Computed values

amorphous HfO<sub>2</sub> surface with an OH density of 6.7 nm⁻², CF3C2H4SH adsorbed, 1.19 nm² periodic slab model; transition-state theory on ωB97M-V//r2SCAN+rVV10 (remark: not checked against measurements; one patch of a glass that a learned potential made); Arrhenius activation energy of molecular desorption (250 °C) 1.06 eV; log10 of the rate constant of molecular desorption in s⁻¹ (150 °C) 6.0; log10 of the rate constant of molecular desorption in s⁻¹ (250 °C) 8.4; log10 of the rate constant of molecular desorption in s⁻¹ (350 °C) 10.1; log10 of the rate constant of molecular desorption in s⁻¹ (450 °C) 11.2
SiO<sub>2</sub>/Si(110) interface, Si atom (bonded to 3 Si at 2.36 to 2.51 Å; 2.1 Å from the defect's centre; 4.4 Å into the Si from the interface) at a Si vacancy (charge 0; 4.8 Å into the Si from the interface) in a stack; HSE06 (remark: one small model of the interface); intrinsic-atomic-orbital (IAO) charge of Si (ground state) 0.00 e
monoclinic (P21/c) HfO2 with La on 6.25% of the cation sites and compensating vacancies on 1.56% of the O sites, clamped to the polar phase's (001) plane at +1% biaxial strain, in its own lowest orientation, one quasi-random Hf30La2O63 cell; r2SCAN+rVV10; monoclinic angle 98.5 degrees; volume per cation site 34.98 Å³; mean in-plane stress (positive if tensile) 3.3 GPa
polar Pca2₁ phase of ZrO<sub>2</sub> with 12.5 cat.% La and compensating vacancies on 3.12% of O sites, the La filling adjacent cation planes perpendicular to b in turn, unstrained Zr<sub>28</sub>La<sub>4</sub>O<sub>62</sub> supercell; r2SCAN+rVV10; mean Born effective charge of La 4.29 e; mean Born effective charge of Zr 5.32 e; mean Born effective charge of O -2.68 e
diamond cubic elemental silicon in Fd-3m, defect pair of O in an interstitial position and a lattice vacancy (O<sub>i</sub>–V<sub>Si</sub>), charge +1, spin 1/2, about C2v symmetry, nucleus: Si with 4 Si at 2.35 to 2.38 Å, 3.63 Å from the atom with the most spin, mean of 2 alike; PBEsol on HSE06 geometries (remark: another electronic state than HSE06's; the isotropic part lacks core polarization); isotropic ²⁹Si hyperfine coupling a -5.09 MHz; axial ²⁹Si hyperfine coupling b (A∥ = a + 2b) -1.53 MHz
bare W(110), reaction Hf(NEtMe)4 → C12H31HfN4* + H* (by C-H scission; Hf(NEtMe)4 = tetrakis(ethylmethylamido)hafnium) at a full inhibitor layer of acetylacetone (enol) (bound by Hacac → C5H7O2* + ½ H2; 2.7 per nm²), 1.48 nm² cell, gas at 10 Pa; transition-state theory on r2SCAN+rVV10 (remark: not checked against measurements; a product has no bond to the surface, and might desorb; with estimated vibrations); log10 of the reverse rate constant in s⁻¹ (250 °C) 0.2
gaseous SnH2(C2H4), name: (ethylene)dihydridotin; binary-encounter-Bethe (BEB) theory on Hartree-Fock orbitals with an ωB97M-V threshold (remark: not checked against measurements); total electron-impact ionization cross section at 10 eV 0.727 Å²; total electron-impact ionization cross section at 12 eV 1.69 Å²; total electron-impact ionization cross section at 15 eV 3.31 Å²; total electron-impact ionization cross section at 20 eV 5.70 Å²; total electron-impact ionization cross section at 30 eV 8.76 Å²; total electron-impact ionization cross section at 50 eV 10.6 Å²
a-In–Ga–Zn–O with cation ratio In:Ga:Zn = 2:3:1, In atom (bonded to 5 O; 3.86 Å from the defect) at an O vacancy (charge +2; the missing O was bonded to 2 In, 1 Ga and 1 Zn; nearest metals Ga at 1.7 Å, Zn at 2.1 Å, In at 2.4 Å, In at 2.5 Å and In at 3.5 Å); HSE06 on r2SCAN geometries (remark: such values missed their lab check, which had only other elements; a learned potential made the glass; includes a lasting rearrangement of the glass); quadrupole coupling C_Q of ¹¹⁵In 338 MHz
a-InGaZnO<sub>4</sub> cooled at a rate of 270 × 10¹² K/s, O atom (bonded to 2 In, 1 Ga and 1 Zn at 1.90 to 2.28 Å), defect-free, melt-quenched sample 8; HSE06 on r2SCAN geometries (remark: such values missed their lab check; a learned potential made the glass); quadrupole coupling C_Q of ¹⁷O 1.26 MHz
clean (001) surface of AlAs in the c(4×4)β structure, reaction 2 As (top layer) → As2(g) + a dimer vacancy (desorption of a group V dimer) at the two atoms of one dimer (bare As and bare As), middle dimer in its block, cell area 1.28 nm²; rev-vdW-DF2//r2SCAN+rVV10 (remark: not checked against measurements; for the first to leave a perfect terrace); reaction energy (to the separated products) 4.18 eV
2H-molybdenum(IV) sulfide, Cl replacing S (ClS), under the most favourable growth conditions for the dopant, Δμ_Cl = -1.92 eV and Δμ_S = -1.49 eV relative to the elemental phases; r2SCAN+rVV10 with HSE06 band edges (remark: not checked against measurements); formation energy with Fermi level at valence band top (charge +1) 0.46 eV; formation energy with Fermi level at valence band top (charge 0) 1.45 eV; formation energy with Fermi level at valence band top (charge -1) 2.87 eV; formation energy with Fermi level in mid gap 1.20 eV
Si2ON2 in Cmc21, As on Si's site, with the pure elements as reservoirs; HSE06 (remark: not checked against measurements); formation energy with Fermi level in mid gap 5.93 eV; most stable charge with Fermi level in mid gap 1 e; formation energy with Fermi level at valence band top (charge +1) 2.64 eV; formation energy with Fermi level at valence band top (charge -1) 9.96 eV; formation energy with Fermi level at valence band top (charge -3) 21.15 eV; formation energy with Fermi level at valence band top (charge -4) 27.73 eV